Simulation summary

| Crystal | Symmetry | System | Method | Remark | Result |
|---|---|---|---|---|---|
| bare C54-TiSi2(001) | - | C atom (in C5H5; bonded to H and 2 C, and to Ti of the surface; one of 5 alike) of reacted TiCp(NMe2)3 (split into C6H18N3Ti (on Si and Ti) and C5H5 (on Ti)), coverage 0.64 per nm² | PBEsol ΔSCF on r2SCAN+rVV10 geometries | its lab check passed, but had no case like this; the thin slab distorts; the surface is metastable, as it has a lower form; other products may be lower | binding energy of the C 1s photoemission line (zero at the Fermi level, calibrated using one measured line) 284.52 eV |
| the aqueous cleavage of the Si-O bond of SiF3-OSn(OH)3 (a cluster model of a silicate of Sn) by HF | - | 3 further explicit waters, etchant at 1 mol/L, associative path | LC-ωPBE-D3(BJ)/SMD//B3LYP-D4 | this method missed its lab check; the change with temperature is unreliable; the metal has fewer neighbors than in many solids, so may react far more easily than its film; the metal may hold too few waters; forms with a further bridge, which can be much lower, were left out | log₁₀(k_TST/s⁻¹) per bond (80 °C, [etchant] = 1 M) 8.1 |
| SiO2-covered Si(111) | - | Si atom (bonded to 1 H at 1.70 Å and 4 Si at 2.33 to 2.53 Å; bonded to the added H; 7.9 Å into the Si from the interface) at interstitial H (charge -1; 8.5 Å into the Si from the interface) in a stack | HSE06 ΔSCF | atoms' shifts narrowly missed their lab check; one small model of the interface; the frozen core made Si's shifts 12% too large in test molecules | ΔEB(Si 2p) relative to the same atom in the defect-free system -0.51 eV |
| baddeleyite-type hafnium oxide | - | Ti_Hf–Lu_Hf pair, charge +1, spin 1, about C1 symmetry, nucleus: Lu with 7 O at 2.14 to 2.30 Å, part of the defect, 3.88 Å from the atom with the most spin | DD-PBE0 on HSE06 geometries | the isotropic part lacks core polarization | A_iso(¹⁷⁵Lu) -16.5 MHz; anisotropic ¹⁷⁵Lu hyperfine constant b (A∥ = a + 2b) -0.45 MHz |
| orthorhombic strontium bismuth tantalate | Cmc21, #36 | As_Ta | DFT-r2SCAN | - | Bader charge on As for defect charge state q = 0 2.85 e; Bader charge on As for defect charge state q = -2 1.85 e |
| reaction AlH(CH3)2* → AlH(CH3)* + CH3* on Al/Sc-terminated Al3Sc(111) precovered with 2.5 (MeCp) per nm² | - | 2.03 nm² cell | r2SCAN+rVV10//rev-vdW-DF2 | the same calculation in rev-vdW-DF2 missed its lab check on clean surfaces' barriers; the surface itself rearranges; the layer rearranges into a higher form than its reference, and a lower one may exist; may include a further rebuilding of the surface | activation energy from the adsorbed reactant 0.57 eV |
| amorphous-phase In2O3 | - | In atom (bonded to 5 O; 3.72 Å from the defect) at interstitial H (charge -1; as a hydroxyl; nearest metals In at 2.6 Å, In at 2.7 Å, In at 2.7 Å, In at 2.8 Å and In at 2.9 Å) | LAK on r2SCAN geometries | such values missed their lab check, which had only other elements; a learned potential made the glass; it may ionize in a larger cell; metals trap two of the electrons, and in HSE06 such forms are almost never as stable as charge +1; includes a lasting rearrangement of the glass | ¹¹⁵In quadrupolar coupling constant C_Q -222 MHz |
| silicon | - | Sn_Si–Au_Si pair, net spin 1 μB at charge 0 and 0 μB at charge -1 | DFT-HSE06 | - | mass-weighted structural difference ΔQ = (Σ mi ΔR_i²)^½ between charge states 0 and -1 2.51 amu^½ Å; max. atomic displacement, 0/-1 0.13 Å |
| heterostructure of SiO2 on 4H-SiC with (1-100) substrate orientation | - | added Si atom (bonded to 1 O at 1.62 Å and 3 Si at 2.23 to 2.37 Å; 0.3 Å into the amorphous SiO2 from the interface) at Si on C's site (charge +1; spin moment 1 μB; 0.3 Å into the amorphous SiO2 from the interface) in a stack | DFT-HSE06 | one small model of the interface | q_IAO(Si) in the ground state 0.54 e |
| reaction SiH3N(CH3)2* → N(CH3)2* + SiH3* on Si-terminated PtSi(011) (axes b < a < c) precovered with 3.8 CH2CHCH2 per nm² | - | 1.58 nm² cell | r2SCAN+rVV10//rev-vdW-DF2 | the same calculation in rev-vdW-DF2 missed its lab check on clean surfaces' barriers | activation energy from the adsorbed reactant 0.26 eV |
| gas-phase dissociative electron attachment e⁻ + CoCp(PMe3) → Co(PMe3) + Cp⁻ | - | - | PBE0-D3(BJ)//ωB97X-D3(BJ) | not checked against measurements; a ground state's spin is unsure | thermochemical threshold at 0 K 2.17 eV |
| monoclinic HfO2(001) on amorphous SiO2 | - | O vacancy (charge +2; 1.9 Å into the amorphous SiO2 from the interface; nearest its centre are O at 2.3 Å, O at 2.6 Å and Si at 2.6 Å) in a stack | PBEsol on HSE06 geometries | atoms' shifts narrowly missed their lab check; one small model of the interface; includes a wider rearrangement of the stack | initial-state O 1s XPS shift produced by the defect at a single atomic site 2.3 Å from its center 0.23 eV; initial-state O 1s XPS shift produced by the defect at a single atomic site 2.6 Å from its center 1.16 eV; defect-induced chemical shift of the silicon 2p binding energy (initial state, one atom, lower-valued of 2 environments at 2.6 Å from the defect centre) 0.67 eV; defect-induced Si 2p core-level binding energy shift (initial-state approximation, single atom at 2.6 Å from the defect centre, higher-valued of 2 groups there) 1.32 eV; defect-induced chemical shift of the oxygen 1s binding energy (initial state, one atom, lower-valued of 2 environments at 2.7 Å from the defect centre) 0.40 eV; defect-induced O 1s core-level binding energy shift (initial-state approximation, single atom at 2.7 Å from the defect centre, higher-valued of 2 groups there) 0.93 eV |